Computed values

(001) slab of ZrO$_{2}$ in the polar orthorhombic Pca2_1 phase between the NiO$_{2}$ faces of shorted LaNiO$_{3}$(001) electrodes, 8 cation planes thick, cubic perovskite LaNiO3 strained to fit the film, abrupt single-domain model, polarization counted from cubic fluorite
functional: LDA on r2SCAN+rVV10 geometries
remark: the same calculation in r2SCAN+rVV10 missed its lab check; the electrode is strained by up to 5.7%; an electrode reconstructed; carriers spilled into the film in r2SCAN+rVV10, so barriers and fields reflect a pinned band edge, not the interface; includes any change in the interface's bonding
ferroelectric modulation of the electron barrier height (polarisation away from minus towards the electrode): 0.21 eV

shorted MIM structure with cobalt-terminated CoAl(001) plates and a (001)-oriented P4mm PbTiO$_{3}$ insulator, 17 cation planes thick, ending in TiO2, CsCl-type CoAl strained to fit the film, abrupt single-domain model
functional: RPBE on r2SCAN+rVV10 geometries
remark: the same calculation in r2SCAN+rVV10 missed its lab check; carriers spilled into the film in r2SCAN+rVV10, so barriers and fields reflect a pinned band edge, not the interface; includes any change in the interface's bonding
ferroelectric modulation of the electron barrier height (polarisation away from minus towards the electrode): 1.04 eV

zero-bias junction of w-Al$_{0.67}$Sc$_{0.33}$N(0001) with Si-terminated CoSi$_{2}$(111) on both sides, 8 cation planes thick, ordered alloy with zigzag chains of the rarer cation, fluorite-type CoSi2 strained to fit the film, abrupt single-domain model
functional: PBEsol on r2SCAN+rVV10 geometries
remark: the same calculation in r2SCAN+rVV10 missed its lab check; an electrode reconstructed; includes any change in the interface's bonding
ferroelectric modulation of the electron barrier height (polarisation away from minus towards the electrode): -0.14 eV

ferroelectric o-phase (Pca21) Hf$_{0.5}$Zr$_{0.5}$O$_{2}$ (001) layer between two grounded Ta-terminated TaN (111) contacts, 6 cation planes thick, ordered alloy, rock-salt TaN strained to fit the film, abrupt single-domain model, polarization counted from cubic fluorite
functional: RPBE on r2SCAN+rVV10 geometries
remark: the same calculation in r2SCAN+rVV10 missed its lab check; the film is so thin that its interfaces distort its middle; an electrode reconstructed; includes any change in the interface's bonding
ferroelectric modulation of the electron barrier height (polarisation away from minus towards the electrode): -0.55 eV

a shorted capacitor of polar (Pca21) ZrO2 (111) between V-ended VN(111) electrodes, 6 cation planes thick, rock-salt VN strained to fit the film, abrupt single-domain model, polarization counted from cubic fluorite
functional: r2SCAN+rVV10
remark: this method missed its lab check; the electrode is strained by up to 6.5%; an electrode reconstructed; includes any change in the interface's bonding
ferroelectric modulation of the electron barrier height (polarisation away from minus towards the electrode): -0.31 eV
Φ$_{n}$(P away from electrode) − Φ$_{n}$(P toward electrode), scaled to a thick film: -0.27 eV
effective screening length of the metal–ferroelectric interface: -0.038 angstrom

(0001)-oriented wurtzite-type AlN between Ru(0001) electrodes at zero bias, 12 cation planes thick, hcp Ru strained to fit the film, abrupt single-domain model
functional: PBEsol with a finer k-mesh on r2SCAN+rVV10 geometries
remark: the same calculation in r2SCAN+rVV10 missed its lab check; sensitive to the k-mesh; includes any change in the interface's bonding
ferroelectric modulation of the electron barrier height (polarisation away from minus towards the electrode): -0.13 eV

a shorted capacitor of polar (Pca21) Hf0.5Zr0.5O2 (001) between W(110) electrodes, 8 cation planes thick, ordered alloy, bcc W strained to fit the film, single domain, polarization counted from cubic fluorite, with Si in place of all the outermost cations at its top interface, at the bottom electrode
functional: PBEsol on r2SCAN+rVV10 geometries
remark: the same calculation in r2SCAN+rVV10 missed its lab check; an interface reacted; includes any change in the interface's bonding
ferroelectric modulation of the electron barrier height (polarisation away from minus towards the electrode): -0.45 eV

a shorted capacitor of wurtzite AlN (0001) between Si-ended NiSi2(001) electrodes, 8 cation planes thick, fluorite-type NiSi2 strained to fit the film, abrupt single-domain model
functional: LDA on r2SCAN+rVV10 geometries
remark: the same calculation in r2SCAN+rVV10 missed its lab check; an electrode reconstructed; includes any change in the interface's bonding
ferroelectric modulation of the electron barrier height (polarisation away from minus towards the electrode): -0.65 eV

ferroelectric o-phase (Pca21) Hf$_{0.5}$Zr$_{0.5}$O$_{2}$ (001) layer between two grounded Ti-terminated TiN (111) contacts, 6 cation planes thick, ordered alloy, rock-salt TiN strained to fit the film, abrupt single-domain model, polarization counted from cubic fluorite
functional: PBEsol on r2SCAN+rVV10 geometries
remark: the same calculation in r2SCAN+rVV10 missed its lab check; the film is so thin that its interfaces distort its middle; includes any change in the interface's bonding
ferroelectric modulation of the electron barrier height (polarisation away from minus towards the electrode): 0.31 eV

short-circuited Ru(0001)/Hf$_{0.5}$Zr$_{0.5}$O$_{2}$(111)/Ru(0001) capacitor with a polar Pca2_1 film, 6 cation planes thick, ordered alloy, hcp Ru strained to fit the film, abrupt single-domain model, polarization counted from cubic fluorite, with 1/2 H added for each outermost cation at its top interface, at the bottom electrode
functional: RPBE on r2SCAN+rVV10 geometries
remark: the same calculation in r2SCAN+rVV10 missed its lab check; includes any change in the interface's bonding
ferroelectric modulation of the electron barrier height (polarisation away from minus towards the electrode): -0.17 eV

ferroelectric o-phase (Pca21) HfO$_{2}$ (001) layer between two grounded O-terminated RuO$_{2}$ (100) contacts, 8 cation planes thick, rutile RuO2 strained to fit the film, abrupt single-domain model, polarization counted from cubic fluorite
functional: spin-polarized r2SCAN+rVV10 on geometries relaxed without spin
remark: the same calculation in r2SCAN+rVV10 missed its lab check; an electrode reconstructed; sensitive to spin; includes any change in the interface's bonding
ferroelectric modulation of the electron barrier height (polarisation away from minus towards the electrode): 1.82 eV

short-circuited Pt(111)/wurtzite Al$_{0.67}$Sc$_{0.33}$N(0001)/Pt(111) capacitor, 8 cation planes thick, ordered alloy with zigzag chains of the rarer cation, at -1% biaxial strain, fcc Pt strained to fit the film, abrupt single-domain model
functional: r2SCAN+rVV10
remark: this method missed its lab check; includes any change in the interface's bonding
ferroelectric modulation of the electron barrier height (polarisation away from minus towards the electrode): -0.36 eV
Φ$_{n}$(P away from electrode) − Φ$_{n}$(P toward electrode), scaled to a thick film: -0.35 eV
effective screening length of the metal–ferroelectric interface: -0.014 angstrom

a shorted capacitor of wurtzite GaN (0001) between Cu(111) electrodes, 8 cation planes thick, fcc Cu strained to fit the film, abrupt single-domain model
functional: r2SCAN+rVV10
remark: this method missed its lab check; includes any change in the interface's bonding
ferroelectric modulation of the electron barrier height (polarisation away from minus towards the electrode): -0.10 eV
Φ$_{n}$(P away from electrode) − Φ$_{n}$(P toward electrode), scaled to a thick film: -0.10 eV
effective screening length of the metal–ferroelectric interface: -0.003 angstrom

tetragonal P4mm BaTiO$_{3}$(001) ferroelectric capacitor with Rh(001) electrodes under short-circuit boundary conditions, 17 cation planes thick, ending in TiO2, fcc Rh strained to fit the film, abrupt single-domain model
functional: TASK on r2SCAN+rVV10 geometries
remark: the same calculation in r2SCAN+rVV10 missed its lab check; carriers spilled into the film in r2SCAN+rVV10, so barriers and fields reflect a pinned band edge, not the interface; includes any change in the interface's bonding
ferroelectric modulation of the electron barrier height (polarisation away from minus towards the electrode): 0.78 eV

ferroelectric o-phase (Pca21) HfO$_{2}$ (001) layer between two grounded N-terminated VN (111) contacts, 8 cation planes thick, rock-salt VN strained to fit the film, abrupt single-domain model, polarization counted from cubic fluorite
functional: PBEsol on r2SCAN+rVV10 geometries
remark: the same calculation in r2SCAN+rVV10 missed its lab check; an electrode reconstructed; includes any change in the interface's bonding
ferroelectric modulation of the electron barrier height (polarisation away from minus towards the electrode): -1.46 eV

a shorted capacitor of tetragonal (P4mm) KNbO3 (001) between Pt(001) electrodes, 17 cation planes thick, ending in KO, fcc Pt strained to fit the film, abrupt single-domain model
functional: spin-polarized r2SCAN+rVV10 on geometries relaxed without spin
remark: the same calculation in r2SCAN+rVV10 missed its lab check; includes any change in the interface's bonding
ferroelectric modulation of the electron barrier height (polarisation away from minus towards the electrode): 0.87 eV